First-principles data

Crystal  Space group  Functional  Result
C16H14CdN6S4  P-1  r2SCAN+rVV10  elastic constant (C44) 8.5 GPa; elastic constant (C55) 6.4 GPa; elastic constant (C66) 10.3 GPa; elastic constant (C14) 0.0 GPa; elastic constant (C15) -1.7 GPa; elastic constant (C16) -3.3 GPa
Sc2Pd3Zn4  C2/m  r2SCAN  elastic constant (C44) 58.3 GPa; elastic constant (C55) 38.2 GPa; elastic constant (C66) 71.9 GPa; elastic constant (C15) 26.6 GPa; elastic constant (C25) 1.1 GPa; elastic constant (C35) -14.6 GPa
La4AsPSe2  P2/m  r2SCAN+rVV10  elastic constant (C46) 23.9 GPa
LaIn2  Imma  r2SCAN  elastic constant (C44) 33.0 GPa; elastic constant (C55) 36.1 GPa; elastic constant (C66) 44.6 GPa
LaSc(BO3)2  R-3  r2SCAN  elastic constant (C15) -20.0 GPa
WNi3Rh  P2_1/m  r2SCAN  elastic constant (C11) 418 GPa; elastic constant (C12) 186 GPa; elastic constant (C13) 208 GPa; elastic constant (C22) 453 GPa; elastic constant (C23) 175 GPa; elastic constant (C33) 404 GPa
K3CuP2S7  P2_1/c  r2SCAN+rVV10  elastic constant (C11) 43.7 GPa; elastic constant (C12) 13.7 GPa; elastic constant (C13) 11.4 GPa; elastic constant (C22) 57.0 GPa; elastic constant (C23) 10.5 GPa; elastic constant (C33) 33.6 GPa
YVW2O8  P2/c  r2SCAN+U  elastic constant (C44) 72.5 GPa; elastic constant (C55) 93.9 GPa; elastic constant (C66) 72.9 GPa; elastic constant (C15) -24.7 GPa; elastic constant (C25) 24.1 GPa; elastic constant (C35) -24.5 GPa